Computed values

compound & space group & functional & computed E$_{g}$^dir [eV] \\
\hline
GaCs$_{3}$S$_{3}$ & C2/m & DFT-HSE06 & 3.64 \\